Simulation summary

compound	space group	case	functional	remark	result	experiment
ScTaO$_2$S$_2$	#166	-	SevenNet-0 (machine-learned potential)	-	lowest optical phonon at the zone centre (negative if imaginary) -253.6 cm⁻¹	-
TaSSe	#187	-	HSE03	-	calculated band gap 0.00 eV	TaSSe (1T, P-3m1): band gap = 0 eV (a metal, no gap)
PbSn	#166	+3% biaxial strain in the (10-10) plane	PBEsol	doubtful	energy relative to the unstrained cell 3.558 meV/atom	-
InH$_2$F	#123	-	r²SCAN	-	lowest optical phonon at the zone centre (negative if imaginary) 83.45 cm⁻¹	-
WSSe	-	2D slab, +1.5% uniaxial strain along a shortest lattice vector, other dimensions held	r²SCAN	-	calculated smallest direct gap 1.858 eV	-
ZrSiC2	P3m1	P3m1 order with 12% unlike pairs	PBE	-	energy of formation -0.10 eV/atom	-
CaNi4Sn2	I4/mcm	-	PBE	-	net moment 0.00 μB/atom	-
Ge$_5$HfN$_8$	#166	-	SevenNet-l3i5+D3(BJ) (machine-learned potential)	-	lowest optical phonon at the zone centre (negative if imaginary) 72.68 cm⁻¹	-
SnGe	#216	+1% uniaxial strain along [111], other dimensions held	CHGNet 0.3.0 (machine-learned potential)	-	energy relative to the unstrained cell 0.362 meV/atom; uniaxial stress, positive in tension 0.408 GPa	-
TlAl2CP	P4mm	-	rev-vdW-DF2	without LO-TO splitting	top optical phonon 609 cm-1	-
1T-NbTe$_2$	#164	+3% biaxial strain in the (0001) plane	LDA	-	calculated band gap 0.00 eV	unstrained NbTe2 (C2/m): band gap = 0 eV (a metal, no gap)
NiAgCu2	I-4m2	-2.4% uniaxial strain along [110]	EAM (force field)	-	volume 13.2 Å³/atom	-